DFT results

GGA-PBEsol predicts that RbAgI2 in P-3m1 has a lowest optical phonon at the zone centre (negative if imaginary) of 48.32 cm⁻¹.
PBE+D3(BJ) predicts that WMoSSe3 in Cm (+3.6% shear strain between [010] and [100]) has a lowest optical phonon at the zone centre (negative if imaginary) of 107.3 cm⁻¹.
SevenNet-l3i5 (machine-learned potential) gives O9Pb3Sn2Zr in Pmm2 a lowest optical phonon at the zone centre (negative if imaginary) of -57.96 cm⁻¹.
GFN1-xTB (tight binding) gives ordered Sn0.25Si0.75 in P3m1 (-1.6% uniaxial strain parallel to [11-20]) a lowest optical phonon at the zone centre (negative if imaginary) of 53.75 cm⁻¹.
PET-OMAD-S (machine-learned potential) gives MoAl in Cmmm a lowest optical phonon at the zone centre (negative if imaginary) of 85.03 cm⁻¹.
GGA-PBE gives NaSbO3 in P4/mbm (remark: doubtful) a lowest optical phonon at the zone centre (negative if imaginary) of 133.8 cm⁻¹.
GGA-PBEsol gives O3-type sodium chromium oxide (-1% uniaxial strain parallel to [1-100]) (remark: not the ground state) a lowest optical phonon at the zone centre (negative if imaginary) of 186.7 cm⁻¹.
EAM (force field) predicts that ZrTa2 in I4/mmm (+1.5% uniaxial strain along [001]) has a lowest optical phonon at the zone centre (negative if imaginary) of 122.9 cm⁻¹.
rSCAN gives half-Heusler GeHfPt a lowest optical phonon at the zone centre (negative if imaginary) of 171.9 cm⁻¹.
PET-OMat-S (machine-learned potential) predicts that Mn2PdNi5 in Pmmm has a lowest optical phonon at the zone centre (negative if imaginary) of 130.5 cm⁻¹.
GGA-PBEsol predicts that ordered CdSe0.5Te0.5 in P3m1 ((0001) in-plane biaxial strain of -1.5%) has a lowest optical phonon at the zone centre (negative if imaginary) of 27.90 cm⁻¹.
revPBE gives ordered Hg0.5Zn0.5S in P3m1 a lowest optical phonon at the zone centre (negative if imaginary) of 43.07 cm⁻¹.
GGA-PBE gives ordered Hf0.5Zr0.5O2 in P-4m2 (external pressure of 2 GPa) a lowest optical phonon at the zone centre (negative if imaginary) of 71.09 cm⁻¹.
GFN1-xTB (tight binding) gives zinc-blende AlP in F-43m (+2.25% biaxial strain in the (001) plane, other dimensions held) a lowest optical phonon at the zone centre (negative if imaginary) of 339.4 cm⁻¹.
GGA-PBE predicts that SnGeSi4 in P3m1 has a lowest optical phonon at the zone centre (negative if imaginary) of 61.59 cm⁻¹.
GGA-PBEsol gives AsGa2N3 in Imm2 (at the lattice parameters of InGa2N3) a lowest optical phonon at the zone centre (negative if imaginary) of -49.93 cm⁻¹.